Within HISS, substitutional aluminum (Al_In) with additional hydrogen near the a-Al2O3/a-In3GaZn2O8 heterointerface (0.1 Å into the a-Al2O3 from interface 1) (remark: one site in one model; one charge is only metastable; the glass itself may hold the carrier; includes a wider rearrangement of the stack; the same calculation in HSE06 missed its lab check) is found to have a transition level above valence band of amorphous In3GaZn2O8 (+1/-1) of 4.03 eV.
interstitial H near the interface of amorphous HfO2 on amorphous In3GaZn2O8 (6.3 Å into the amorphous In3GaZn2O8 from interface 1, bonded to 1 O at charge +1, bonded to 2 In at charge -1) was studied in TASK (remark: one site in one model; one charge is only metastable; the glass itself may hold the carrier; its depth differs with its charge; the same calculation in HSE06 missed its lab check), where its transition level above valence band of amorphous In3GaZn2O8 (+1/-1) equals 2.34 eV.